DFT results

| crystal | symmetry | theory | calculated bandgap [eV] |
|---|---|---|---|
| ZnAlPS | Pca21 | HSE06 | 3.4 |
| SnIrS | P21/c | HSE06 | 1.0 |